Calculated properties

formula, case, method, remark, binding energy relative to the free atom (positive = bound) [eV]
Nb/Ir(111) (single adatom), without surface reaction, r²SCAN+rVV10, this method missed its lab check, 7.09
"a single Bi adatom on Ru(0001), with a full layer of H in fcc hollows", unreacted with the surface, r²SCAN+rVV10, this method missed its lab check; includes the adatoms' reaction with the surface's H, 2.97
single Bi atom adsorbed on clean InP(110), without surface reaction, HSE06+D3(BJ)//r²SCAN+rVV10, the same calculation in r2SCAN+rVV10 missed its lab check, 2.07
a single Re adatom on monolayer h-BN, unreacted with the surface, r²SCAN+rVV10, this method missed its lab check, 0.22
"single Pd adatom, θ-TaN(0001) with full NH coverage in place of the next N", without surface reaction, PBEsol, the same calculation in r2SCAN+rVV10 missed its lab check; an idealized termination, 1.31
"a single Mn adatom on bare tetragonal W2N(001), of the β-Mo2N type", including any reaction with the surface, r²SCAN+rVV10, "this method missed its lab check; it reacts with the surface, and a lower structure may well be missing; the slab's magnetism may be an artefact; the surface is metastable, as it has a lower form", 3.82
single Re atom adsorbed on clean TaC(100), without surface reaction, r²SCAN+rVV10, this method missed its lab check, 4.32